Calculated properties

Within r²SCAN, Cu₂HfAl in P6₃/mmc is found to have a formation energy of -0.36 eV atom⁻¹.
Within r²SCAN, UVB₄ in Pbam is found to have a formation energy of -0.70 eV atom⁻¹.
Ba₂Mg₁₂Ag₇ in P6̄ was studied in r²SCAN, where its formation energy equals -0.16 eV atom⁻¹.
Within r2SCAN+U, Zn₂Cr₂O₇ in C2/c is found to have a formation energy of -1.71 eV atom⁻¹.